Computed values

An O atom (bonded to 1 Al at 1.82 Å and 2 In at 2.09 to 2.28 Å; bonded to the added Al; 3.2 Å into the amorphous In2O3 from the interface) at Al on In's site with added H (charge +3; 4.1 Å into the amorphous In2O3 from the interface) in a stack of a-HfO2 on a-In2O3 was studied in PBEsol ΔSCF on HSE06 geometries (remark: atoms' shifts narrowly missed their lab check; one small model of the interface; includes a wider rearrangement of the stack), where its O 1s core-level shift relative to the same atom in the defect-free structure equals 0.91 eV, its initial-state part of the defect-induced O 1s BE shift (same atom, with vs. without the defect) equals 0.59 eV and its O 1s chemical shift due to final-state effects, relative to the same atom in the defect-free system equals 0.32 eV. Within RPBE + transition-state theory with a kT/h prefactor, a regular Hf-O bond near the interface of monoclinic HfO2(001) on amorphous SiO2 (0.3 Å into the monoclinic HfO2 from interface 1, total charge 0, reaction: Hf-O + H2S → Hf-SH + H-O) (remark: one path at one site in one model; not checked against measurements) is found to have a base-10 logarithm of the zero-point-corrected forward rate in s⁻¹ at 125 °C of 7.2, a base-10 logarithm of the zero-point-corrected forward rate in s⁻¹ at 400 °C of 9.8, a log10 kr (s⁻¹, ZPE-corrected, T = 125 °C) of 9.4 and a log10 kr (s⁻¹, ZPE-corrected, T = 400 °C) of 11.1.